Relaxed structures from a DFT study of N2 adsorbed on Al-terminated NiAl(100)

They can include metastable forms and reference structures, such as a clean host or a free molecule. Learned potentials proposed many of the starting structures, and made any amorphous part.

A slab (Al48N2Ni36), relaxed in rev-vdW-DF2 with the first 48 atoms held:
86
Lattice="10.3862 0 0 -3.9947 9.5872 0 0 0 27.5" pbc="T T F"
Al 1.997 0.4 6
Al 5.992 1.198 6
Al -0.399 1.997 6
Al 3.595 2.796 6
Al 7.59 3.595 6
Al 1.198 4.394 6
Al 5.193 5.193 6
Al -1.198 5.992 6
Al 2.796 6.791 6
Al 6.791 7.59 6
Al 0.399 8.389 6
Al 4.394 9.188 6
Ni 0 0 7.44
Ni 3.995 0.799 7.44
Ni 7.989 1.598 7.44
Ni 1.598 2.397 7.44
Ni 5.593 3.196 7.44
Ni -0.799 3.995 7.44
Ni 3.196 4.794 7.44
Ni 7.19 5.593 7.44
Ni 0.799 6.392 7.44
Ni 4.794 7.19 7.44
Ni -1.598 7.989 7.44
Ni 2.397 8.788 7.44
Al 1.997 0.4 8.881
Al 5.992 1.198 8.881
Al -0.399 1.997 8.881
Al 3.595 2.796 8.881
Al 7.59 3.595 8.881
Al 1.198 4.394 8.881
Al 5.193 5.193 8.881
Al -1.198 5.992 8.881
Al 2.796 6.791 8.881
Al 6.791 7.59 8.881
Al 0.399 8.389 8.881
Al 4.394 9.188 8.881
Ni 0 0 10.321
Ni 3.995 0.799 10.321
Ni 7.989 1.598 10.321
Ni 1.598 2.397 10.321
Ni 5.593 3.196 10.321
Ni -0.799 3.995 10.321
Ni 3.196 4.794 10.321
Ni 7.19 5.593 10.321
Ni 0.799 6.392 10.321
Ni 4.794 7.19 10.321
Ni -1.598 7.989 10.321
Ni 2.397 8.788 10.321
Al 2.01 0.384 11.748
Al -0.419 2.003 11.748
Al 6.81 7.584 11.748
Al 4.381 9.203 11.748
Al 5.988 1.218 11.778
Al 3.605 2.8 11.781
Al 7.571 3.591 11.778
Al 1.198 4.405 11.781
Al 5.194 5.183 11.781
Al -1.179 5.996 11.778
Al 2.786 6.788 11.781
Al 0.403 8.369 11.778
Ni -0.001 -0.001 13.147
Ni 3.999 0.756 13.244
Ni 1.565 2.349 13.159
Ni -0.84 3.982 13.245
Ni 7.231 5.605 13.244
Ni 4.826 7.239 13.161
Ni 2.393 8.831 13.244
Ni 7.996 1.593 13.261
Ni 3.198 4.796 13.25
Ni -1.604 7.994 13.261
Ni 5.559 3.218 13.361
Ni 0.832 6.368 13.361
Al 1.943 0.403 14.61
Al 6.016 1.192 14.643
Al -0.375 1.948 14.61
Al 7.605 3.575 14.642
Al -1.214 6.012 14.643
Al 6.767 7.638 14.611
Al 0.375 8.395 14.643
Al 4.448 9.184 14.611
Al 3.583 2.651 14.657
Al 1.069 4.326 14.658
Al 5.323 5.259 14.659
Al 2.807 6.936 14.658
N 2.807 4.209 15.419
N 3.581 5.373 15.412

A slab (Al48N2Ni36), relaxed in rev-vdW-DF2 with the first 48 atoms held:
86
Lattice="10.3862 0 0 -3.9947 9.5872 0 0 0 27.5" pbc="T T F"
Al 1.997 0.4 6
Al 5.992 1.198 6
Al -0.399 1.997 6
Al 3.595 2.796 6
Al 7.59 3.595 6
Al 1.198 4.394 6
Al 5.193 5.193 6
Al -1.198 5.992 6
Al 2.796 6.791 6
Al 6.791 7.59 6
Al 0.399 8.389 6
Al 4.394 9.188 6
Ni 0 0 7.44
Ni 3.995 0.799 7.44
Ni 7.989 1.598 7.44
Ni 1.598 2.397 7.44
Ni 5.593 3.196 7.44
Ni -0.799 3.995 7.44
Ni 3.196 4.794 7.44
Ni 7.19 5.593 7.44
Ni 0.799 6.392 7.44
Ni 4.794 7.19 7.44
Ni -1.598 7.989 7.44
Ni 2.397 8.788 7.44
Al 1.997 0.4 8.881
Al 5.992 1.198 8.881
Al -0.399 1.997 8.881
Al 3.595 2.796 8.881
Al 7.59 3.595 8.881
Al 1.198 4.394 8.881
Al 5.193 5.193 8.881
Al -1.198 5.992 8.881
Al 2.796 6.791 8.881
Al 6.791 7.59 8.881
Al 0.399 8.389 8.881
Al 4.394 9.188 8.881
Ni 0 0 10.321
Ni 3.995 0.799 10.321
Ni 7.989 1.598 10.321
Ni 1.598 2.397 10.321
Ni 5.593 3.196 10.321
Ni -0.799 3.995 10.321
Ni 3.196 4.794 10.321
Ni 7.19 5.593 10.321
Ni 0.799 6.392 10.321
Ni 4.794 7.19 10.321
Ni -1.598 7.989 10.321
Ni 2.397 8.788 10.321
Al 1.216 4.376 11.746
Al -1.222 6.002 11.746
Al 2.007 0.406 11.788
Al 5.991 1.198 11.787
Al -0.381 1.986 11.754
Al 3.61 2.781 11.785
Al 7.572 3.608 11.754
Al 5.195 5.205 11.788
Al 2.816 6.772 11.762
Al 6.771 7.598 11.785
Al 0.374 8.399 11.762
Al 4.394 9.186 11.787
Ni -0.793 4.003 13.136
Ni 0.767 6.344 13.146
Ni 2.341 8.704 13.149
Ni 8.023 1.649 13.182
Ni 0.023 0.02 13.309
Ni 1.597 2.407 13.255
Ni 5.602 3.225 13.309
Ni 3.203 4.756 13.256
Ni 7.201 5.596 13.255
Ni -1.636 7.981 13.256
Ni 4.052 0.793 13.356
Ni 4.766 7.241 13.356
Al 2.004 0.427 14.64
Al -0.412 2.068 14.62
Al 7.66 3.611 14.62
Al 1.152 4.413 14.604
Al 5.216 5.209 14.64
Al -1.164 5.957 14.604
Al 2.784 6.684 14.636
Al 0.305 8.337 14.636
Al 6.049 1.286 14.668
Al 3.574 2.802 14.652
Al 6.805 7.573 14.652
Al 4.453 9.274 14.668
N 2.059 8.282 15.344
N 2.826 9.433 15.648

A slab (Al48N2Ni36), relaxed in rev-vdW-DF2 with the first 48 atoms held:
86
Lattice="10.3862 0 0 -3.9947 9.5872 0 0 0 27.5" pbc="T T F"
Al 1.997 0.4 6
Al 5.992 1.198 6
Al -0.399 1.997 6
Al 3.595 2.796 6
Al 7.59 3.595 6
Al 1.198 4.394 6
Al 5.193 5.193 6
Al -1.198 5.992 6
Al 2.796 6.791 6
Al 6.791 7.59 6
Al 0.399 8.389 6
Al 4.394 9.188 6
Ni 0 0 7.44
Ni 3.995 0.799 7.44
Ni 7.989 1.598 7.44
Ni 1.598 2.397 7.44
Ni 5.593 3.196 7.44
Ni -0.799 3.995 7.44
Ni 3.196 4.794 7.44
Ni 7.19 5.593 7.44
Ni 0.799 6.392 7.44
Ni 4.794 7.19 7.44
Ni -1.598 7.989 7.44
Ni 2.397 8.788 7.44
Al 1.997 0.4 8.881
Al 5.992 1.198 8.881
Al -0.399 1.997 8.881
Al 3.595 2.796 8.881
Al 7.59 3.595 8.881
Al 1.198 4.394 8.881
Al 5.193 5.193 8.881
Al -1.198 5.992 8.881
Al 2.796 6.791 8.881
Al 6.791 7.59 8.881
Al 0.399 8.389 8.881
Al 4.394 9.188 8.881
Ni 0 0 10.321
Ni 3.995 0.799 10.321
Ni 7.989 1.598 10.321
Ni 1.598 2.397 10.321
Ni 5.593 3.196 10.321
Ni -0.799 3.995 10.321
Ni 3.196 4.794 10.321
Ni 7.19 5.593 10.321
Ni 0.799 6.392 10.321
Ni 4.794 7.19 10.321
Ni -1.598 7.989 10.321
Ni 2.397 8.788 10.321
Al 1.997 0.4 11.774
Al 5.994 1.197 11.776
Al -0.4 1.997 11.776
Al 3.596 2.795 11.773
Al 7.591 3.595 11.775
Al 1.198 4.394 11.774
Al 5.193 5.194 11.774
Al -1.199 5.992 11.774
Al 2.796 6.793 11.777
Al 6.79 7.591 11.775
Al 0.401 8.389 11.776
Al 4.393 9.188 11.776
Ni 0.004 0.002 13.264
Ni 3.994 0.799 13.257
Ni 7.991 1.6 13.268
Ni 1.602 2.397 13.261
Ni 5.593 3.199 13.254
Ni -0.8 3.997 13.26
Ni 3.196 4.79 13.256
Ni 7.188 5.592 13.262
Ni 0.796 6.391 13.258
Ni 4.794 7.187 13.263
Ni -1.599 7.989 13.258
Ni 2.396 8.788 13.276
Al 2 0.399 14.63
Al 5.988 1.205 14.626
Al -0.396 2.001 14.628
Al 3.598 2.796 14.628
Al 7.588 3.596 14.631
Al 1.199 4.394 14.627
Al 5.19 5.191 14.63
Al -1.199 5.992 14.628
Al 2.794 6.784 14.628
Al 6.792 7.589 14.628
Al 0.396 8.388 14.632
Al 4.399 9.187 14.619
N 3.546 9.169 18.365
N 2.563 8.963 18.815

A slab (Al48N2Ni36), relaxed in rev-vdW-DF2 with the first 48 atoms held:
86
Lattice="10.3862 0 0 -3.9947 9.5872 0 0 0 27.5" pbc="T T F"
Al 1.997 0.4 6
Al 5.992 1.198 6
Al -0.399 1.997 6
Al 3.595 2.796 6
Al 7.59 3.595 6
Al 1.198 4.394 6
Al 5.193 5.193 6
Al -1.198 5.992 6
Al 2.796 6.791 6
Al 6.791 7.59 6
Al 0.399 8.389 6
Al 4.394 9.188 6
Ni 0 0 7.44
Ni 3.995 0.799 7.44
Ni 7.989 1.598 7.44
Ni 1.598 2.397 7.44
Ni 5.593 3.196 7.44
Ni -0.799 3.995 7.44
Ni 3.196 4.794 7.44
Ni 7.19 5.593 7.44
Ni 0.799 6.392 7.44
Ni 4.794 7.19 7.44
Ni -1.598 7.989 7.44
Ni 2.397 8.788 7.44
Al 1.997 0.4 8.881
Al 5.992 1.198 8.881
Al -0.399 1.997 8.881
Al 3.595 2.796 8.881
Al 7.59 3.595 8.881
Al 1.198 4.394 8.881
Al 5.193 5.193 8.881
Al -1.198 5.992 8.881
Al 2.796 6.791 8.881
Al 6.791 7.59 8.881
Al 0.399 8.389 8.881
Al 4.394 9.188 8.881
Ni 0 0 10.321
Ni 3.995 0.799 10.321
Ni 7.989 1.598 10.321
Ni 1.598 2.397 10.321
Ni 5.593 3.196 10.321
Ni -0.799 3.995 10.321
Ni 3.196 4.794 10.321
Ni 7.19 5.593 10.321
Ni 0.799 6.392 10.321
Ni 4.794 7.19 10.321
Ni -1.598 7.989 10.321
Ni 2.397 8.788 10.321
Al 1.996 0.4 11.78
Al 5.989 1.194 11.774
Al -0.396 1.995 11.764
Al 3.595 2.786 11.775
Al 7.59 3.595 11.759
Al 1.198 4.405 11.775
Al 5.19 5.195 11.764
Al -1.196 5.996 11.774
Al 2.797 6.79 11.78
Al 6.801 7.594 11.775
Al 0.4 8.389 11.764
Al 4.384 9.184 11.775
Ni 7.999 1.603 13.229
Ni 1.591 2.417 13.25
Ni 5.593 3.207 13.229
Ni -0.8 3.984 13.229
Ni 3.202 4.773 13.25
Ni 7.181 5.587 13.229
Ni 4.815 7.192 13.25
Ni 6.37 9.586 13.25
Ni 3.995 0.779 13.296
Ni 0.799 6.412 13.296
Ni -1.579 7.997 13.296
Ni 2.378 8.781 13.296
Al 1.959 0.425 14.615
Al 6.015 1.233 14.61
Al -0.408 2.003 14.623
Al 3.602 2.786 14.63
Al 7.59 3.595 14.614
Al 1.191 4.404 14.63
Al 5.202 5.187 14.623
Al -1.222 5.957 14.609
Al 2.834 6.766 14.615
Al 6.803 7.587 14.63
Al 0.399 8.389 14.623
Al 4.382 9.19 14.63
N 0.398 8.386 16.617
N 0.398 8.385 17.738
